When a Si–Zr defect pair (Si<sub>Hf</sub>–Zr<sub>Hf</sub>) in ferroelectric orthorhombic HfO<sub>2</sub> (charge +1, spin 1/2, about C1 symmetry, nucleus: Hf with 7 O at 2.10 to 2.24 Å, 3.62 Å from the atom with the most spin) is calculated with hybrid DFT (HSE06) (remark: the electron may be partly the host's own; the isotropic part lacks core polarization), the ¹⁷⁷Hf HFC principal value A<sub>ii</sub> (lowest in magnitude) is -7.52 MHz, the ¹⁷⁷Hf principal hyperfine coupling constant (middle by magnitude) is -8.04 MHz and the ¹⁷⁷Hf HFC principal value A<sub>ii</sub> (greatest in magnitude) is -8.41 MHz.